Computed values

CH2OH on PF3-precovered Ir(111) (2.9 PF3/nm²), simulation cell of 1.03 nm² in the surface plane; rev-vdW-DF2 (remark: this method missed its lab check on clean surfaces); formation energy referenced to gas-phase CH4, H2O and H2: 0.70 eV; E_ads − E_ads(clean surface), positive if weaker: -0.04 eV
single-atom O adsorbate on the Rh(100) facet; rev-vdW-DF2 (remark: this method missed its lab check); reaction energy of formation from gaseous H2O and gaseous H2: 0.24 eV
CH2CH2OH on PF3-precovered Ru(0001) (2.9 PF3/nm²), simulation cell of 1.02 nm² in the surface plane; RPBE//rev-vdW-DF2 (remark: the same calculation in rev-vdW-DF2 missed its lab check on clean surfaces); formation energy referenced to gas-phase CH4, H2O and H2: 2.62 eV; E_ads − E_ads(clean surface), positive if weaker: 0.12 eV
CH2CCHCC on Al-terminated NiAl(100); rev-vdW-DF2 (remark: this method missed its lab check); reaction energy of formation from gaseous CH4 and gaseous H2: 5.76 eV
NH2 adsorbed on F-precovered Mo(321) with 10.8 F atoms per nm², simulation cell of 1.11 nm² in the surface plane; r2SCAN+rVV10//rev-vdW-DF2 (remark: the same calculation in rev-vdW-DF2 missed its lab check on clean surfaces); reaction energy of formation from gaseous NH3 and gaseous H2: -0.83 eV; E_ads − E_ads(clean surface), positive if weaker: 1.04 eV